Calculated properties

cubic perovskite SrSnO3 | PBEsol | bulk modulus K: 159 GPa
Ag2 Br1 Cl4 Cu3 [R3m, No. 160] | PBE | heat of formation: -0.40 eV atom⁻¹
Ir1 Rh2 Sn1 [I4/mmm, No. 139] | PET-MAD-S 1.6 (machine-learned potential) | modulus of rigidity (Hill average): 90.56 GPa | Hill-averaged Young's modulus: 238.5 GPa | c11: 297.4 GPa | c12: 164.2 GPa | c13: 173.2 GPa | c33: 340.6 GPa
O2 Zr1, film with its surfaces parallel to the (010) planes, thickness ≈ 8 Å, Sn substituted for the outermost Zr | revPBE | ionization potential (IP): 5.71 eV
awaruite (FeNi3), (111)-oriented surface, d_slab = 4.0 Å | r²SCAN (remark: doubtful) | Fermi-level density of states: 0.911 states/eV per atom
Cu(111) slab [Fm-3m, No. 225], d_slab = 12.6 Å | r²SCAN | density of states within about 0.2 eV of the Fermi energy: 0.304 states/eV per atom
As1 Ga2 N1 [P3m1, No. 156], neutral Ga-site vacancy (4-fold site), 36-atom supercell, elemental reference states | PBEsol | E_f: 0.55 eV
Ta10NbV [C2/m] | r²SCAN | density ρ: 15.24 g/cm³ | average nearest-neighbor distance ⟨d_NN⟩: 2.810 Å | cell length a: 5.692 Å | b lattice parameter: 9.287 Å | c: 8.538 Å | conventional unit-cell parameter β: 109.4 °
NiFe [R-3m], (11-20) surface, 6.2 Å film | PBE | E_vac − E_F: 3.80 eV
β-H2CdO2, freestanding sheet, number of layers: 2 | rev-vdW-DF2 | electron affinity χ: 2.64 eV
Al2PAs [R3m], (11-20) surface, 5.9 Å film | HSE06 | theoretical minimum direct energy gap: 0.938 eV
Mo1 Se2 Te2 W1 [P-6m2, No. 187], S at the Se position, sublattice concentration 1/8 | rev-vdW-DF2 | cell length a: 3.402 Å | c: 13.59 Å | doped-site bond distance d_avg, averaged over the 3 nearest neighbours: 2.444 Å | volumetric strain based on volume per atom: -0.768 %
Pt2Mo-type VNi2(100) slab, d_slab = 6.3 Å | PBEsol | E_vac − E_F: 4.48 eV
Hf2 Se5 Te1 Zr1, neutral Zr-on-Se antisite defect (site 4 of 5) in a sheet, 27-atom supercell, elemental reference states | PBE (remark: doubtful: it includes the strain energy of another functional's geometry) | E_f: 4.23 eV
Ag1 As2 La1 Zn1(11-20) slab [P3m1, No. 156], d_slab = 6.4 Å | PBE+D3(BJ) | ionization potential (IP): 3.81 eV
Nb1 Si4 Ti1(110) slab [F222, No. 22], d_slab = 6.2 Å | r²SCAN | surface energy: 2.49 J m-2
ordered Mg0.5Zn0.5Br2 [C2/m, No. 12] | GLLB-SC (remark: doubtful) | average electron effective mass: 0.72 m_e
Al1 Pt2 Th1 [Cmcm, No. 63] | MACE-MPA-0 (machine-learned potential) | maximum zone-centre phonon frequency ω_max of the modelled cell: 266.6 1/cm
ordered Ga0.5Al0.5P [P-4m2, No. 115], neutral Ga-site vacancy, 32-atom supercell, elemental reference states | PBEsol | E_f: 4.65 eV
Nb1 S2 Se2 W1 [P3m1, No. 156], neutral W-site vacancy, 24-atom supercell | PBE+D3(BJ) | average nearest-neighbor outward relaxation at the defect site: 0.014 Å | largest displacement of a host atom: 0.140 Å
ordered NiGe0.5Si0.5(100) slab [Pmn21, No. 31], d_slab = 6.7 Å | LDA | theoretical energy band gap: 0.00 eV
arsenopyrite-type FeSbS(010) slab, d_slab = 8.8 Å | PBEsol (remark: doubtful) | surface energy: 1.22 J m-2
CaAl2Si2 [P-3m1], (11-20) surface, 4.2 Å film | PBE | surface energy: 0.85 J m-2
Ag3 Au1 Na4 Se2 Te2 [Fmm2, No. 42] | r²SCAN | hole effective mass (harmonic mean over directions): 0.187 m_e
AlInGa4P4As2 [Cm] | PBEsol | mean atomic volume: 21.8 Å³/atom
Hf2 O8 Sn1 Zr1 [Pmmm, No. 47], neutral O-site vacancy (next to 2 Hf and 1 Zr), 24-atom supercell | PBEsol (remark: doubtful) | cell spin magnetic moment: 0.211 μ_B | largest on-site spin moment: 0.022 μ_B
Al2 Ga1 O6 Sc1 [R3, No. 146], neutral Sc-on-Ga antisite defect, 40-atom supercell | PBE | average nearest-neighbor outward relaxation at the defect site: 0.059 Å | largest displacement of a host atom: 0.085 Å
TiWSi4 [Amm2], (010) surface, 10.0 Å film | PET-OMAD-S (machine-learned potential) | surface energy: 2.04 J m-2
ordered PbS0.4Se0.6 [I4/mmm, No. 139] | MACE-MPA-0 (machine-learned potential) | heat of formation: -0.56 eV atom⁻¹
Mo2 Nb1 W2(010) slab [Fmmm, No. 69], d_slab = 4.5 Å | PBEsol | density of states within about 0.2 eV of the Fermi energy: 1.013 states/eV per atom
ordered InAs0.25P0.75 [P-43m, No. 215] | PBEsol | empirically estimated Vickers hardness: 4.643 GPa | polycrystalline longitudinal sound velocity: 4.578 km/s | transverse wave speed c_T in a polycrystalline solid: 2.481 km/s | Debye temperature derived from elastic moduli: 278.0 K
BAs [I-4m2], neutral B-on-As antisite, under -0.8% of biaxial strain in the (001) plane, 32-atom cell, B-rich | PBE | E_f: 2.32 eV